Simulation summary

With r²SCAN+rVV10, we obtain for amorphous La39Hf33Zr28 oxynitride with 43% N (remark: a learned potential made the glass; this method failed its lab check; its conductivities tend to be low) a Allen-Feldman thermal conductivity at 300 K of 0.737 W/(m K) and a thermal diffusivity at 300 K of 0.340 mm²/s.

With r²SCAN+rVV10, we obtain for melt-quenched amorphous Hf₀.₅Si₀.₂₄Ba₀.₁₅Ti₀.₁₁O₁.₈₅ (remark: a learned potential made the glass; this method failed its lab check; its conductivities tend to be low) a Allen-Feldman thermal conductivity at 300 K of 0.603 W/(m K) and a thermal diffusivity at 300 K of 0.281 mm²/s.